| Crystal | Case | Method | Wiberg bond order from Ru to the ligand's alcohol O | Wiberg bond order from Ru to the ligand's carboxyl O | Lowest Wiberg bond order from Ru to water | Highest Wiberg bond order from Ru to water |
|---|---|---|---|---|---|---|
| monocation [Ru(C$_{4}$H$_{4}$O$_{5}$)(H$_{2}$O)$_{4}$]⁺ in water solution | octahedral, doublet, ligand bound by 1 alcohol O and 1 carboxyl O, protonated at carboxyl O; ligand, in any protonation state: L-malate | ωB97M-V/SMD//B3LYP-D4 with no outer waters | 0.78 | 0.43 | 0.27 | 0.37 |